Simulation summary

ordered CdTe$_{0.5}$S$_{0.5}$ in I$\bar{4}$2d, electrons
functional: HSE06 with spin–orbit coupling
maximum PF/τ at room temperature: 1.4 ×10¹⁰ W/(m K² s)
maximum PF/τ at 600 K: 3.9 ×10¹⁰ W/(m K² s)
maximum PF/τ at 900 K: 7.0 ×10¹⁰ W/(m K² s)

YOS in Cmce, at 300 K
functional: r2SCAN meta-GGA
a-axis phonon thermal conductivity κ$_{ph}$: 3.8 W m⁻¹ K⁻¹
lattice thermal conductivity along [010]: 8.2 W m⁻¹ K⁻¹
lattice thermal conductivity along the c axis: 7.7 W m⁻¹ K⁻¹

K$_{3}$BiO$_{4}$ in P$\bar{1}$
functional: r2SCAN meta-GGA
√⟨u_a²⟩ of O at 298 K: 0.120 Å
root mean square displacement (RMSD) of O along the crystallographic b axis at 298 K: 0.134 Å
square root of the c-axis mean-square displacement (MSD) of O at 298 K: 0.153 Å

BaAu$_{2}$O$_{4}$ in I4$_{1}$/a, electrons
functional: HSE06 with spin–orbit coupling
remark: The electrons are so heavy that they may hop rather than move in bands, which the calculation assumes
thermopower at room temperature for a doping level of 1e+18 cm⁻³: -722 uV/K
thermopower at room temperature for a doping level of 1e+19 cm⁻³: -524 uV/K
thermopower at room temperature for a doping level of 1e+20 cm⁻³: -326 uV/K
thermopower at room temperature for a doping level of 1e+21 cm⁻³: -132 uV/K